Calculated properties

## TiS2 [P-3m1]
r2SCAN meta-GGA results
heat of formation: -1.50 eV per atom
experiment: formation enthalpy -400.8 kJ/mol (298.15 K)

## Zn4CdSe4S [No. 82]
r2SCAN+rVV10 results
heat of formation: -0.82 eV per atom

## Mn-Co-Pb compound Mn2CoPb3 [No. 65], (001) facet
the study of adsorption in BEEF-vdW (on RPBE's structures) results
BEEF-vdW error estimate for E_ads(O): 0.30 eV

## KFeP [P4/nmm]
r2SCAN+rVV10 results
sliding energy barrier: 0.69 meV/Å²
energy barrier for interlayer sliding at the more resistant gap if two exist: 0.69 meV/Å²

## cesium mercury oxide Cs2HgO2 [No. 139]
r2SCAN meta-GGA results
heat of formation: -1.16 eV per atom

## Bi2Si3O9 [No. 176]
the study of doping limits (r2SCAN, against HSE06's band edges) results
n-type doping limit below the CBM: 0.99 eV
p-type dopability limit above the valence band edge: 0.78 eV

## CrTi2O5 [C2/c]
HSE06 hybrid DFT results
heat of formation: -2.91 eV per atom

## dysprosium oxide Dy2O3 [No. 164]
r2SCAN meta-GGA results
heat of formation: -3.87 eV per atom
experiment: Dy2O3 (Ia-3): formation enthalpy -1863.6 kJ/mol, or -3.863 eV/atom

## manganese nickel phosphide MnNi5P [No. 123], (112) facet
r2SCAN meta-GGA results
specific surface energy: 1.94 J m-2

## strontium gallium oxide Sr3Ga2O6 [No. 14]
r2SCAN meta-GGA results
net spin moment: 0.00 μB per atom

## magnesium zinc tin oxide MgZnSnO4 [No. 91], (103) facet
r2SCAN meta-GGA results
remark: may be polar
specific surface energy: 1.59 J m-2

## Heusler AlTiFe2
r2SCAN meta-GGA results
largest local moment: 0.79 μB
magnetisation μ0M: 0.23 T
magnitude of the spin polarisation P at the Fermi energy: 93 %
energy gain of the FM state over the most stable alternative spin configuration: 27 meV per magnetic atom
experiment: AlTiFe2 (phase not stated): saturation moment per atom 0.0275 μB (4.2 K)